{"compound": "Hf2ScN", "space_group": "No. 194", "system": "-1.2% axial strain in the [11-20] direction", "method": "HSE06", "calculated band gap [eV]": 0.0}
{"compound": "IrRu", "space_group": "No. 59", "method": "HSE06", "calculated band gap [eV]": 0.0}
{"compound": "Rb2PbF2Cl2", "space_group": "No. 139", "method": "HSE06", "calculated band gap [eV]": 4.5}
{"compound": "Ti3Ir2NiGa3", "space_group": "No. 189", "method": "HSE06", "calculated band gap [eV]": 0.0}
{"compound": "magnesium stannide", "space_group": "No. 194", "system": "lattice fixed to that of Mg2Ga", "method": "PBEsol", "calculated band gap [eV]": 0.0, "measured": "unstrained Mg2Sn (antifluorite, Fm-3m): band gap 0.21 eV (298 K)"}
{"compound": "MgCd5Te6", "space_group": "No. 21", "method": "HSE06", "calculated band gap [eV]": 1.8}
{"compound": "Sc2GaSi2", "space_group": "No. 127", "method": "HSE06", "calculated band gap [eV]": 0.0}
{"compound": "RaBaSe2", "space_group": "No. 166", "method": "rSCAN", "calculated band gap [eV]": 2.5}
{"compound": "ZrNbRe2", "space_group": "No. 123", "method": "PBEsol", "calculated band gap [eV]": 0.0}
{"compound": "Ga2At3", "space_group": "No. 141", "method": "SCAN+rVV10", "calculated band gap [eV]": 0.0}
{"compound": "ordered Mg0.5Zn0.5Te", "space_group": "No. 26", "method": "AM05", "calculated band gap [eV]": 1.6}
{"compound": "Cs3RbAuI2Cl", "space_group": "No. 6", "method": "DSH", "calculated band gap [eV]": 5.1}
{"compound": "NaAcPb2SeS3", "space_group": "No. 71", "method": "r²SCAN", "calculated band gap [eV]": 1.3}
{"compound": "YScIn2N4", "space_group": "No. 123", "system": "ε_biax = +3.6% in the (001) plane", "method": "r²SCAN", "calculated band gap [eV]": 0.0}
{"compound": "SrCu3S3O", "space_group": "No. 6", "method": "HSE06", "calculated band gap [eV]": 0.0}
{"compound": "CsK2P", "space_group": "No. 225", "system": "lattice fixed to that of RbK2P", "method": "r2SCAN+D3(BJ)", "calculated band gap [eV]": 1.8}
{"compound": "NaScAg2Cl6", "space_group": "No. 146", "system": "ε_biax = +0.75% in the (0001) plane", "method": "HSE06", "calculated band gap [eV]": 4.4}
{"compound": "Cs2PbCl2At2", "space_group": "No. 139", "system": "+1% axial strain in the [110] direction", "method": "B3LYP", "calculated band gap [eV]": 3.5}
{"compound": "MgGa2Si2", "space_group": "No. 139", "system": "lattice fixed to that of MgGa2Al2", "method": "HSE06", "calculated band gap [eV]": 0.0}
{"compound": "RhGeO4", "space_group": "No. 65", "system": "+2% axial strain in the [010] direction", "method": "r²SCAN", "calculated band gap [eV]": 0.0}
{"compound": "Ni2TaAl3", "space_group": "No. 65", "system": "lattice fixed to that of Ti2TaAl3", "method": "OFR2", "calculated band gap [eV]": 0.0}
{"compound": "L12 tantalum trialuminide", "method": "LAK", "calculated band gap [eV]": 0.0, "measured": "TaAl3 (I4/mmm): band gap 0 eV (metallic, no gap)"}
{"compound": "Pt4SiGe3", "space_group": "Pm", "method": "r²SCAN", "calculated band gap [eV]": 0.0}
{"compound": "TiPd7", "space_group": "No. 225", "system": "ε_biax = -1.5% in the (001) plane", "method": "HSE06", "calculated band gap [eV]": 0.0}